First-principles data

formula & space group & case & functional & remark & result \\
\hline
AlN(0001) with 75% NH$_2$ and 25% NH$_3$ on the top-layer Al sites & - & surface N atom (bonded to 2 H and Al; accepting 3 H bonds from N, donating 2 H bonds to N; level with the surface's top heavy atom; one of 9 alike) & HSE06 ΔSCF on r2SCAN+rVV10 geometries & its lab check passed, but had no case like this; the slab has an unscreened polarization field & N 1s binding energy (referenced to the vacuum level, calibrated to one measured line) 401.48 eV \\
TaBr$_5$ surface species on a TaSi$_2$(10-12) slab with silicon termination & - & - & optB88-vdW//rev-vdW-DF2 & the same calculation in rev-vdW-DF2 missed its lab check on binding energies; some starts fell apart, so it may be short-lived & harmonic-oscillator adsorption free energy at 10 Pa, 200 °C -0.54 eV; harmonic-oscillator adsorption free energy at 10 Pa, 300 °C -0.25 eV; harmonic-oscillator adsorption free energy at 10 Pa, 400 °C 0.03 eV \\
Ge-Ge bond-breaking attack of HF$_2$⁻(aq) on the Ge(GeH$_3$)F$_2$-GeH$_3$ cluster model of germanium & - & 3 further explicit waters, etchant at 1 mol/L, associative path & ωB97M-V/SMD//B3LYP-D4 & this method missed its lab check; the vibrations don't confirm a saddle; B3LYP-D4 and ωB97M-V disagree, so the saddle may be misplaced; ωB97M-V's barriers for Ge and SiGe are far above those from measured etch rates & gas-phase ΔE$_{el}$ part of the activation Gibbs energy at 25 °C 20.1 kJ/mol; solvation part of ΔG$_{act}$ (continuum model, T = 25 °C) 53.4 kJ/mol; zero-point component ΔE$_{ZPE}$ of the Gibbs activation energy at 25 °C 1.1 kJ/mol; thermal enthalpy contribution to the Gibbs free energy of activation at 25 °C 1.8 kJ/mol; −TΔS contribution to ΔG‡ at 25 °C 51.4 kJ/mol \\
amorphous SiO$_2$ surface with an OH density of 4.1 nm⁻² & - & reaction O-H* + Ru(EtCp)2 → O-Ru(EtCp)* + EtCpH (Ru(EtCp)2 = bis(ethylcyclopentadienyl)ruthenium) at a full inhibitor layer of acetic acid (bound by AcOH + OH* → C2H3O2* + H2O; 3.4 per nm²), 1.45 nm² cell & optB88-vdW//r2SCAN+rVV10 & not checked against measurements; one patch of a glass that a learned potential made; the slab has a lower form & ΔE‡ relative to the separated reactants 1.68 eV; reaction barrier from the adsorbed state 2.82 eV; reaction energy from the separated reactants to the adsorbed products 1.05 eV; reaction energy between isolated reactants and isolated products 1.66 eV \\
gas-phase reaction Ru(dmae)3 → Ru(dmae)2 + dmae & - & dmae: 2-dimethylaminoethoxo & a collision-limit estimate on PBE0-D3(BJ) & not checked against measurements; a ground state's spin is unsure & upper-bound log10 k(p→∞) at 200 °C, with k in s⁻¹ -3.5; upper-bound log10 k(p→∞) at 300 °C, with k in s⁻¹ 1.0; upper-bound log10 k(p→∞) at 400 °C, with k in s⁻¹ 4.1 \\
ordered Ge$_{0.25}$Si$_{0.75}$ & P-4m2 & substitutional Mg on the Ge site, an ordered alloy & hybrid DFT (HSE06) & this method missed its lab check & highest stable charge q 0.00 e \\
RhSi & Pnma & 0.2 at.% excess Si & RPBE + transition-state theory with r2SCAN vibrations & the same calculation in r2SCAN missed its lab check on diffusion in compounds; a lower path may exist & Arrhenius activation energy of the b-axis net-transport diffusion coefficient (not the tracer one) of Rh at 300 °C 2.54 eV; log₁₀(D$_b$ / cm² s⁻¹) for net Rh transport at 100 °C (non-tracer) -38.7; log₁₀(D$_b$ / cm² s⁻¹) for net Rh transport at 300 °C (non-tracer) -26.8; log₁₀(D$_b$ / cm² s⁻¹) for net Rh transport at 400 °C (non-tracer) -23.5 \\
a free-standing (11-20) film of 10 cation layers cut from wurtzite (P63mc) GaN & - & with 1 H2O taken up on each face per 29 Å² cell & r2SCAN+rVV10 & not checked against measurements & ECoN in cation layer 1 from the surface (mean of both sides) 3.4; ECoN in cation layer 2 from the surface (mean of both sides) 4.0; ECoN in cation layer 3 from the surface (mean of both sides) 4.0; ECoN in cation layer 4 from the surface (mean of both sides) 4.0; ECoN in cation layer 5 from the surface (mean of both sides) 4.0 \\
thermal ALD of Ru on Ru(0001) from Ru(acac)3, then CH3CH2I, then H2 & - & doses: 10 Pa for 2 s then 100 Pa for 10 s then 100 Pa for 10 s, with 5 s purges, acac: acetylacetonate & a mean-field microkinetic model on r2SCAN+rVV10//rev-vdW-DF2 (worse than guessing on published processes) & this model missed its lab check; the model has no sink for the precursor's carbon, so any that stays limits growth; self-limited growth, with solid C favoured & net Ru GPC at 200 °C 0.28 atoms/nm² \\
cyclo-CCH(O)CH$_2$CH$_2$CCHCH$_2$CH adsorbed on Rh(211) & - & - & rev-vdW-DF2 & - & shortest O-Rh distance (adsorbate O, surface Rh) 2.06 angstrom; shortest C-Rh distance (adsorbate C, surface Rh) 2.06 angstrom; O–C bond distance in the adsorbate 1.44 angstrom; longest C-C bond length in the adsorbate 1.54 angstrom \\
gaseous Au(PMe3) & - & name: (trimethylphosphine)gold & binary-encounter-Bethe (BEB) theory on Hartree-Fock orbitals with an ωB97M-V threshold & not checked against measurements; Hartree-Fock's electronic state may differ from DFT's & peak total electron-impact ionisation cross-section 18.4 Å²; electron energy E$_{max}$ at peak ionization cross section 70 eV \\
monoclinic HfO2 & P21/c & C on O's site next to Ta on Hf's site, charge +3, at a 3-fold site of O, C1 symmetry, local vibrational mode: the only one, mainly a stretch of Ta-C & DFT (r2SCAN) & its lab check passed, but had no case like this; the structure may be metastable in r2SCAN & change in harmonic wavenumber when the defect's carbon-12 atom is replaced by carbon-13 -31.1 cm⁻¹ \\